r2SCAN meta-GGA predicts that intermetallic LaYRhZn (space group F-43m, cubic) has a volume of 23 Å³ per atom.

r2SCAN meta-GGA gives intermetallic CuAgAl (space group C2/m, monoclinic) a mean Bader basin volume (Cu) of 15.5 Å³, a mean Bader basin volume (Ag) of 18.0 Å³ and a mean Bader basin volume (Al) of 9.9 Å³.

r²SCAN+U gives Cs2U3TaO12 (space group C2/m) an elastic constant (C46) of 7.1 GPa.

r²SCAN+rVV10 gives C9H12ClCuN5O6 (space group P-1) an electron mass (along a) of 2.4 m_e and an electron mass (at 17° from the normal to the ab plane) of 14 m_e.

r2SCAN meta-GGA predicts that intermetallic SrPd3Sn2 (space group P6/mmm, hexagonal) has a nearest neighbours (Pd–Sn) of 2.71 Å and a nearest neighbours (Sr–Sn) of 3.46 Å.

r2SCAN meta-GGA gives AgRuO4 (silver ruthenium oxide) (space group P-1, triclinic) an electron density of states mass of 5.7 m_e, an effective density of conduction states at 300 K of 3.4e+20 per cm³, a distance to the next conduction band of its spin of 0.19 eV, a hole mass of 1.5 m_e, a hole density of states mass of 4.7 m_e and an effective density of valence states at 300 K of 2.5e+20 per cm³.

r2SCAN meta-GGA predicts that intermetallic VRh4Pt3 (space group I4/mmm, tetragonal) has an interband ε2 (0.5 eV) of 192, an interband ε2 (0.75 eV) of 138, an interband ε2 (1 eV) of 94, an interband ε2 (1.25 eV) of 80, an interband ε2 (1.5 eV) of 64 and an interband ε2 (2 eV) of 36.

r2SCAN meta-GGA predicts that intermetallic MgAg2Sn (space group P4/mmm, tetragonal) has an absorption of a small sphere in water (400 to 700 nm) of 9.3 μm²/μm³ and an absorption of a small sphere in water (700 to 1350 nm) of 3.9 μm²/μm³.

r2SCAN meta-GGA gives Mn5GeB2 (space group I4/mcm, tetragonal) a magnetisation of 1.44 T and a spin polarisation at Fermi level of 25 %.

r2SCAN meta-GGA gives Y6C2AsS3 (space group C2/m, monoclinic) a colour CIELAB (L*) of 61, a colour CIELAB (a*) of -1, a colour CIELAB (b*) of 2 and a colour CIELAB (C*) of 2.

r2SCAN meta-GGA predicts that LaPd2Bi (space group P63/mmc) has a permittivity at 633 nm (ε1) of 2.4 and a permittivity at 633 nm (ε2) of 5.9.

r2SCAN meta-GGA predicts that Ti2Ni2IrCuAl2 (space group P-4m2, tetragonal) has a field gradient Vzz (Ti) of 2.17 ×10²¹ V/m², a field gradient's asymmetry (Ti) of 0.93, a quadrupole coupling size (Ti) of 13.0 MHz, a highest NQR line (Ti) of 2.52 MHz, a field gradient Vzz (Cu) of -0.16 ×10²¹ V/m² and a field gradient's asymmetry (Cu) of 0.09.